{"formula": "C14H12N2Se4", "sg": "P-1", "xc": "r²SCAN+D3(BJ)", "V/N [A^3/atom]": 10.9}